Formula	Symmetry	Case	measured	Theory	Result
P2 Ti1 V1	Imm2, no. 44	biaxial ε∥ = +2.4%, (010) plane	-	DFT-LDA	energy relative to the unstrained cell 11.12 meV/atom; mean in-plane stress, positive in tension 5.332 GPa
wurtzite CdSe	P63mc	-	electron mass = 0.13 m_e (mean value)	WC	mean electron mass 0.05 m_e
ordered Ge0.25Si0.75O2	C2/m, no. 12	-	-	vdW-DF-C09	volume 8.4 Å³/atom
Al2 Cu1 Ta1	I4/mmm, no. 139	fixed TaTiAl2 cell	-	PBE+SOC	density of states within about 0.2 eV of the Fermi level 1.174 states/eV per atom; mean Fermi velocity 2.445 10⁵ m/s
vanadium(III) oxyfluoride	R-3, no. 148	-	-	DFT-LDA	largest spin moment on one atom 1.860 μB
VNbO4	P-4m2	-	-	DFT (PBEsol)	volume 9.8 Å³/atom
Ge1 O1 S4 V3	P-6m2, no. 187	-	-	DFT (PBE)	density of states within about 0.2 eV of the Fermi level 0.598 states/eV per atom; spin polarisation near the Fermi level 74.74 %; largest spin moment on one atom 1.967 μB
Ba1 O6 Sr1 Zr2	Amm2, no. 38	-	-	DFT (PBEsol)	lowest optical phonon at the zone centre (negative if imaginary) -29.87 cm⁻¹